Calculated properties

r²SCAN run on single O atom inserted into amorphous W2N, in one cell, at the most stable site, with nearby atoms W 2.09, W 2.16, W 2.22, W 2.25 Å away, without zero-point energy (remark: not checked against measurements; a site's energy may be too low, if the glass itself settled; a cell of the glass isn't fully settled; a most stable site has a host atom moved to another place, and a lower one may have been missed; a learned potential made the glass) finished: solution energy at the most stable site (per atom, from triplet O2 gas) = -3.74 eV
RPBE on rescaled r2SCAN geometries run on hexagonal Ta5N6 (P6_3/mcm, #193), oxygen interstitial, most stable site, O taken from H2O with release of H2 (remark: not checked against measurements; the real crystal is probably full of vacancies, unlike this ideal one) finished: solution energy (without zero-point energy) = 3.51 eV, solution energy (with zero-point energy from r2SCAN) = 3.33 eV
GGA-PBEsol run on N at the coincidence-site interface joining Mo(001) to TiN(001), one solute atom per 0.79 nm², matched at 8:9 surface cells, rotated by 45°, TiN strained by -0.7% and -0.7% (remark: the same calculation in r2SCAN missed its lab check; an idealized interface, with no sites tried inside the TiN) finished: Rice-Wang change in the work of separation per solute atom (negative if embrittling) (solute on the TiN fracture surface) = 2.03 eV
GGA-PBEsol run on zinc blende ZnS, stress-free finished: lattice constant a = 5.356 Å
HSE06 ΔSCF on r2SCAN+rVV10 geometries run on amorphous Al2O3 surface at a coverage of 7.2 F atoms per nm², surface Al atom (bonded to F and 4 O, and to N of the adsorbate; 1.7 Å below the adsorbate-free surface's top heavy atom) beside intact adsorbed SiMe2(NMe2)2, coverage 0.90 per nm² (remark: its lab check passed, but had no case like this; one small patch, and a learned potential made the glass; the surface is metastable, as it has a lower form) finished: core-level Al 2p3/2 binding-energy shift (relative to the substrate's own line) = 0.58 eV
r²SCAN run on amorphous In-Zn oxide (In:Zn = 2:1), In atom (with a share of the trapped electrons; neighbours O at 2.13, 2.15, 2.18 and 2.20 Å; nearest metal In at 2.81 Å; 4.08 Å from the defect) at interstitial H (charge -1; as a hydroxyl; nearest metals In at 2.4 Å, In at 2.5 Å, In at 2.6 Å, Zn at 2.6 Å and In at 2.9 Å) (remark: such values missed their lab check, which had only other elements; a learned potential made the glass; the structure isn't a minimum in HSE06; it may ionize in a larger cell; metals trap two of the electrons, and in HSE06 such forms are almost never as stable as charge +1; includes a lasting rearrangement of the glass) finished: quadrupole coupling C_Q of ¹¹⁵In = 201 MHz, field-gradient asymmetry η = 0.31
PBE0-D3(BJ)/SMD//B3LYP-D4 run on Si–H bond oxidation in SiH2(OH)-H by aqueous HO2⁻, 3 further explicit waters, etchant at 1 mol/L, multistep oxidation (remark: this method missed its lab check; the change with temperature is unreliable) finished: log10 of the Eyring rate per bond in s⁻¹ (80 °C, 1 mol/L of etchant) = 5.0
r2SCAN+rVV10 run on bare monoclinic ZrO2(-111), reaction WF5* → WF4* + F* (further dissociation; following WF6 → WF5* + F*; the grafted W is bonded to two O of the surface), 1.33 nm² cell finished: W-F distance at the transition state (a bond that the reaction breaks) = 2.72 Å, lower bound on the transition state's imaginary frequency = 46 cm-1
HSE06 on r2SCAN+rVV10 geometries run on freestanding (110)-oriented Hf0.5Zr0.5O2 thin film 8 cation layers thick, cut from the ferroelectric orthorhombic Pca2_1 phase, polar axis c, Hf and Zr in alternate planes, with 1 × (O added as a peroxide) on each face per 37 Å² cell (remark: this method missed its lab check; the k-mesh can miss a band edge) finished: ionisation energy (from the bulk band edge, mean of both faces) = 8.15 eV
GGA-PBEsol run on BaSnO3 (Pm-3m), cubic perovskite structure, in tension along [100], other stresses relaxed (remark: the same calculation in r2SCAN missed its lab check; in r2SCAN an instability sets in before the peak) finished: ideal tensile strength (first peak of the true stress) = 19.7 GPa
r2SCAN on r2SCAN+rVV10 geometries run on AlN(0001), with three F for every four top Al atoms, Si atom (bonded to 2 H and 2 Cl) of intact adsorbed SiH2Cl2, coverage 1.00 per nm² (remark: the slab has an unscreened polarization field; at best metastable, as a reacted form is lower; a bond of the surface opens) finished: Bader charge of Si (ground state) = 2.70 e, Bader charge of Si (with the core hole, counting its charge) = 1.93 e, adsorbate's gain of Bader electrons with the core hole (which overstates the charge transfer) = 0.18
r2SCAN-D4/SMD//B3LYP-D4 run on the aqueous cleavage of the Si-O bond of Si(CH2OH)(OH)2-OSiH3 (a cluster model of a low-k film or a silane's monolayer) by water (helped by H3PO4), 3 further explicit waters, etchant at 1 mol/L, associative path (remark: this method missed its lab check) finished: Gibbs energy of the reactant complex relative to the separated reactants (25 °C) = -5.0 kJ/mol, Gibbs energy of the intermediate relative to the separated reactants (adduct, 25 °C) = 54.4 kJ/mol, Gibbs energy of the second transition state relative to the separated reactants (Si-O breaks and H transfer, 25 °C) = 59.4 kJ/mol, Gibbs energy of the product complex relative to the separated reactants (25 °C) = 12.0 kJ/mol
TASK run on interstitial O near the interface of SiO2 on Si0.75Ge0.25(001) strained to Si, 0.1 Å into the Si0.75Ge0.25 from interface 1, bonded to 2 Si at charge 0, bonded to 2 Si at charge -2 (remark: one site in one model; shallow levels aren't counted) finished: stable charge across the gap of Si0.75Ge0.25 = 0.00 e
HSE run on monoclinic hafnium dioxide (P2_1/c, #14), defect pair of interstitial oxygen and zirconium on the hafnium site, charge +1, spin 1/2, about C1 symmetry, nucleus: O with 1 O at 1.37 Å, 2 Hf at 2.17 to 2.34 Å and 1 Zr at 2.29 Å, 1.37 Å from the atom with the most spin (remark: this charge is never the stable one) finished: net p spin on the atom (in its PAW sphere) = 0.118 electrons
r²SCAN run on O-deficient site (V_O) with added S close to the a-HfO2/a-InGaZnO4 interface, 0.8 Å into the amorphous InGaZnO4 from interface 1 (remark: one site in one model; shallow levels aren't counted; the passivant doesn't stay bonded at the defect; includes a wider rearrangement of the stack; a more oxidized form may be more stable) finished: stable charge with the Fermi level at the VBM of amorphous InGaZnO4 = 6 e
r²SCAN run on MgO (Fm-3m), Ni on Mg's site, charge +2 (remark: such values missed their lab check) finished: initial-state O 1s binding-energy shift from the perfect crystal (mean over 6 atoms 1.9 Å from the defect's centre) = 2.04 eV
PW6B95-D3(BJ)//ωB97X-D3(BJ) run on gaseous Ni(N(CH3)2)(tmeda)Cl, tmeda: tetramethylethylenediamine finished: energy of the singlet relative to the triplet = 15.0 kJ/mol
r2SCAN with semicore states run on amorphous indium gallium oxide with an atomic In:Ga ratio of 1:2, O atom (bonded to 2 Ga at 1.80 to 1.99 Å), defect-free, quenched sample 5 (remark: such values missed their lab check; a learned potential made the glass) finished: quadrupole coupling C_Q of ¹⁷O = 5.69 MHz
r2SCAN+rVV10 run on layered hexagonal (held flat) AlN with O on 6.25% of the anion sites and compensating vacancies on 2.08% of the cation sites, clamped to the wurtzite phase's (0001) plane at -1% biaxial strain, Al47N45O3 cell (remark: the same calculation in HSE06 missed its lab check) finished: theoretical band gap (counting any defect levels) = 4.3 eV
HSE06 on r2SCAN geometries run on amorphous In-Ga-Zn oxide (In:Ga:Zn = 1:3:2), Zn atom (neighbours O at 1.86 and 1.89 Å; nearest metal Ga at 2.79 Å; 1.39 Å from the defect) at an O vacancy with one H 3.9 Å away (charge 0; as H on metal; the missing O was bonded to 2 Ga and 1 Zn; the metals nearest to the vacant site are Zn at 1.4 Å, Ga at 1.9 Å, Ga at 2.3 Å, Zn at 3.1 Å and Zn at 3.7 Å) (remark: not checked against measurements; a learned potential made the glass; the isotropic part lacks core polarization; this form is never the stable one in HSE06) finished: isotropic ⁶⁷Zn hyperfine coupling = 184 MHz, principal ⁶⁷Zn hyperfine value (smallest in size) = 170 MHz, principal ⁶⁷Zn hyperfine value (middle in size) = 177 MHz, principal ⁶⁷Zn hyperfine value (largest in size) = 204 MHz
PW6B95-D3(BJ)//ωB97X-D3(BJ) run on product complex of the gas-phase ligand exchange Rh(acac)(cod) + SiH(CH3)3 → RhH(cod) + Si(CH3)3(OC(CH3)(CHC(CH3)(O))), singlet; acac: acetylacetonate, cod: 1,5-cyclooctadiene (remark: not checked against measurements) finished: enthalpy at 298 K relative to the separated reactants = 21.5 kJ/mol
RPBE//r2SCAN+rVV10 run on initially bare anatase TiO2(001), after adsorbing 5.5 HF per nm², removal of one surface atom as TiF4(g), 1.28 nm² cell (remark: not checked against measurements; a rebuilt layer, which a real surface needn't reach; an upper bound; the starting surface has a lower form) finished: removal energy (at the easiest site found, with any ligands taken from the surface) = 0.72 eV
B3LYP-D4/C-PCM run on intermediate in the aqueous oxidation of the Ge-Ge bond of Ge(GeH3)2(OH)-GeH3 (a cluster model of germanium) by H2O2 with F⁻, 3 further explicit waters, etchant at 1 mol/L, its parts already together, multistep oxidation; at this point: adduct finished: Ge-Ge distance (bond to the leaving group) = 2.449 Å
r2SCAN with semicore states run on amorphous indium gallium oxide with an atomic In:Ga ratio of 2:1, O atom (bonded to 3 In and 1 Ga at 1.88 to 2.28 Å), defect-free, quenched sample 4 (remark: such values missed their lab check; a learned potential made the glass) finished: quadrupole coupling C_Q of ¹⁷O = -2.75 MHz
RPBE//rev-vdW-DF2 run on reaction Ir(EtCp)(chd)* + O* → Ir(cyclo[C(CHCH3)CHCHCHCH])(chd)* + OH* on Ir(111) precovered with 7.4 O per nm², 1.61 nm² cell, chd: 1,3-cyclohexadiene (remark: it binds differently on the clean surface; the clean surface's cell may differ in width) finished: energy of the transition state less that on the clean surface, both relative to the gas = 0.14 eV
HSE run on rhombohedral BaTiO3 (R3m), Br on O's site (remark: a further charge may be stable; this method missed its lab check) finished: highest stable charge = 1 e, lowest stable charge = 0.00 e
PBEsol on rescaled r2SCAN geometries run on cubic titanium mononitride (TiN) (Fm-3m, #225), decohesion at a (100) layer of boron atoms substituting for nitrogen, 2.79 B per nm² or 1 per 4 primitive cells of the plane, neutral cell, cut between atomic planes 2.12 Å apart, with Ti and N outermost on both sides (remark: not checked against measurements) finished: change in the relaxed work of separation per B atom (its segregation energy from the crystal to the new surface, negative if it embrittles) = 0.05 eV, relative change in the relaxed work of separation (from the pure crystal's) = 0.7 %, relaxed work of separation (both faces together) = 3.00 J/m²
RPBE//rev-vdW-DF2 run on SiFI adsorbed on the Co/Si-terminated CoSi2(110) surface (remark: the same calculation in rev-vdW-DF2 missed its lab check) finished: formation energy (against HF(g), SiH4(g), HI(g) and H2(g)) = -2.06 eV
BEEF-vdW on rescaled rev-vdW-DF2 geometries run on H diffusion toward the bulk at the Mo(111) surface, 1.9 H atoms/nm², from its most stable site on the surface to that up to 2.15 Å deep (remark: the same calculation in rev-vdW-DF2 missed its lab check; run without spin, though it may be magnetic) finished: overall barrier (without zero-point energy) = 1.51 eV
r2SCAN+rVV10 run on P21/c monoclinic phase of ZrO2 with La dopants on 9.38% of cation sites and V co-dopants on 9.38%, stress-free, one quasi-random Zr26La3V3O64 cell finished: mean Born effective charge of La = 4.33 e, mean Born effective charge of Zr = 5.39 e, mean Born effective charge of V = 5.51 e, mean Born effective charge of O = -2.65 e
r2SCAN+rVV10 on rev-vdW-DF2 geometries run on bare (111)-oriented nickel surface, ordered monolayer of the carboxylic acid C7H5F9O2 (R-COOH → RCOO* + ½ H2, R = 1H,1H,2H,2H-perfluorohexyl), 2.4 molecules per nm², 1 per cell (remark: not checked against measurements; uncertain by about 0.2 μB) finished: change in the ferromagnetic slab's spin moment on coating = -0.2 μB per molecule
DD-PBE0 on HSE06 geometries run on wurtzite gallium(III) nitride (P6_3mc, #186), defect pair of the beryllium interstitial and lithium on the gallium site, charge +1, spin 1/2, about Cs symmetry, nucleus: Li with 4 N at 1.91 to 1.98 Å, 1 Be at 1.93 Å and 3 Ga at 2.28 to 2.40 Å, part of the defect, 1.93 Å from the atom with the most spin finished: isotropic ⁷Li hyperfine coupling a = 15.7 MHz, axial ⁷Li hyperfine coupling b (A∥ = a + 2b) = 4.30 MHz, quadrupole coupling eQVzz/h of ⁷Li = -0.10 MHz, net spin on the atom (in its Voronoi cell) = 0.033 electrons